Q: What does DFT (r2SCAN) give for Zn₂P₄O₁₂·8H₂O in P-1?
A: The E_hull is 22 meV per atom, the cohesive energy is 4.19 eV per atom and the density is 2.44 g/cm^3.

Task: estimate the r2SCAN+rVV10 shifted to the HSE06 gap result for MgHgSe2 in P1.
Answer: static refractive index n(0) 2.61, high-frequency dielectric constant ε_∞ 6.80, optical constant n at 589 nm 3.00, birefringence Δn at long wavelengths 0.393, Δn(589 nm) 0.506 and direct optical absorption onset E_onset at 1 μm⁻¹ 1.82 eV